Sn3Ge2C (I-4m2), +2% uniaxial strain along [001] / DFT (r2SCAN) / mean atomic volume: 24.3 A^3/atom